Calculated properties

ωB97M-V//ωB97X-D3(BJ) run on gaseous InMe(NHMe)⁺, cation of: methyl(methylamido)indium finished: spin multiplicity of the ground state = 1
rev-vdW-DF2//r2SCAN+rVV10 run on Si(100)-(2×1) with one H on each dimer atom and adsorbed NO, associative (non-dissociative) adsorption at 0.85 nm⁻² (remark: not checked against measurements; at best metastable, as a reacted form is lower in r2SCAN+rVV10) finished: adsorption energy, defined as E(adsorbate/surface) − E(surface) − E(free adsorbate) = -0.20 eV
PBE0-D3(BJ)//ωB97X-D3(BJ) run on product complex of the gas-phase reaction Al(CH3CH(CH3)O)(CH3)2 + Si(OH)2(OSiH3)2 → Al(OSi(OH)(OSiH3)2)(CH3)2 + CH3CH(CH3)OH, singlet; second reactant: a molecular model of a geminal silanol; surface modeled: silica (remark: not checked against measurements) finished: enthalpy at 298 K with respect to the infinitely separated reactants = -153.0 kJ mol⁻¹
HSE06 run on substitutional nitrogen impurity (N_O) in amorphous In-Ga-Zn-O of composition In:Ga:Zn = 4:2:3, O site, originally CN = 4 with r(Ga–O) = 1.89, 1.92 Å and r(In–O) = 2.29, 2.30 Å (remark: a learned potential made the glass; not checked against measurements, and a related check on crystals missed; one site in one model) finished: transition level ε(+/-) measured from the VBM = 1.52 eV
rev-vdW-DF2 run on surface reaction RuO3(OH)* + H* ⟶ RuO3* + H2O* on the Ru(10-11) slab (remark: the saddle is only one stage's, and another may be higher; the barrier may be far too high, as the path may not begin at the reactant's lowest pose; the path may not begin at the reactant's pose; DFT didn't follow the whole path) finished: d(Ru–O) at the transition state for the bond being cleaved = 1.99 angstrom, length of the forming O-H bond in the transition state = 1.49 angstrom, magnitude of the imaginary frequency at the transition state in the rigid-slab approximation = 803 1/cm, q_Bader(ads) at the TS = -1.84 e, E_ZPE(TS) − E_ZPE(IS) = -0.08 eV
rev-vdW-DF2//PBE0-D3(BJ) run on gas-phase reaction Al(acac)I2 → Al(CH3)I2 + CH3C(O)CHCO, acac: acetylacetonate (remark: not checked against measurements) finished: molar enthalpy of reaction at 298 K = 331.8 kJ mol⁻¹
PBE0-D3(BJ)//ωB97X-D3(BJ) run on gas-phase dissociation GaMe2(dmae) → GaMe(dmae) + CH3, dmae: 2-dimethylaminoethoxo (remark: not checked against measurements) finished: bond dissociation energy D_0 = 3.19 eV
PBEsol run on copper (Cu) (Fm-3m), A-type step on the (111) surface, vicinal model: unreconstructed (335), single-height steps, terrace width = 8.0 Å (remark: the same calculation in r2SCAN+rVV10 missed its lab check) finished: ledge formation energy per edge repeat unit = 318 meV, ledge energy per unit length = 125.8 meV/Å
LAK on r2SCAN geometries run on bulk SiGe (F-43m) in which Bi substitutes for 6.25% of the Ge (N_Bi = 1.5×10²¹ cm⁻³), ordered alloy phase, periodic dopants in the neutral charge state, undoped r2SCAN lattice vectors, spin-orbit effects omitted (remark: the same calculation in HSE06 missed its lab check) finished: computed Eg(doped) − Eg(undoped), taken between host-like band edges = -0.120 eV
PBEsol + defect scattering theory run on Al2La (Fd-3m), antisite La on the Al sublattice (remark: not checked against measurements) finished: Δρ0/c in the dilute limit = 54.0 μΩ cm per at.%
PBEsol on HSE06 geometries run on beta-silicon nitride, defect pair of a Mg substitutional on Si and the H interstitial, charge 0, spin 1/2, about Cs symmetry, nucleus: Si with 4 N at 1.72 to 1.74 Å, 1.74 Å from the atom with the most spin finished: ∫(ρ↑ − ρ↓) dV over the atom's Voronoi cell = 0.002 electrons
LAK with a full core hole on r2SCAN geometries run on non-crystalline In-Ga oxide of metal composition In:Ga = 1:1, O atom (neighbours Ga at 1.82 Å (which has 4 O), Ga at 1.90 Å (4 O), In at 2.25 Å (5 O), In at 2.56 Å (7 O); 2.57 Å from the defect) at an O vacancy (charge +2; the missing O was bonded to 2 In and 1 Ga; nearest metals Ga at 2.5 Å, In at 2.5 Å, In at 2.6 Å, Ga at 2.7 Å and In at 3.4 Å), broadening of 1 eV, energy axis shifted so the ZnO peak matches experiment (remark: such values missed their lab check; a learned potential made the glass) finished: oxygen K-edge XAS onset (0.25 Mb cross-section threshold) = 532.36 eV, O K-edge XAS centroid (528–548 eV) = 538.50 eV, oxygen K-edge absorption peak energy (1st of 4 peaks) = 534.1 eV, energy of the 2nd of 4 peaks in the O K-edge XANES = 536.9 eV, O K-edge XANES peak position (peak 3 of 4) = 541.2 eV, O K-edge XAS peak position (4th of 4 peaks) = 544.5 eV
PBEsol run on MoSi2 (I4/mmm), C11b structure, under a constant hydrostatic pressure of 8 GPa, in tension along [001], other stresses relaxed, stress and strain counted from the hydrostatic state finished: true stress in tension at 1% strain = 5.23 GPa, true stress in tension at 2.5% strain = 12.3 GPa, true stress in tension at 5% strain = 22.0 GPa, true stress in tension at 7.5% strain = 29.2 GPa, true stress in tension at 10% strain = 34.6 GPa
r2SCAN+rVV10//rev-vdW-DF2 run on Si(CH3)2(N(CH3)2)(ads) on Mo(110) (remark: the same calculation in rev-vdW-DF2 missed its lab check) finished: formation energy relative to CH4(g), NH3(g), SiH4(g) and H2(g) = -0.04 eV
ωB97M-V//ωB97X-D3(BJ) run on gaseous HfEt, name: ethylhafnium (remark: spin-contaminated) finished: ΔE for cation relaxation from the neutral equilibrium structure to a rearranged structure = -0.11 eV
LAK on r2SCAN geometries run on melt-quenched amorphous InGaZnO4 (quench rate 3 K/ps), In atom (bonded to 6 O; 3.69 Å from the defect) at an O vacancy holding one H (charge -1; as H on metal; the missing O was bonded to 1 In, 1 Ga and 2 Zn; nearest metals Ga at 1.7 Å, Zn at 1.9 Å, In at 2.4 Å, Zn at 2.5 Å and Ga at 3.5 Å) (remark: such values missed their lab check, which had only other elements; a learned potential made the glass; it may ionize in a larger cell; metals trap two of the electrons, and in HSE06 such forms are almost never as stable as charge +1) finished: ¹¹⁵In quadrupolar coupling constant C_Q = -149 MHz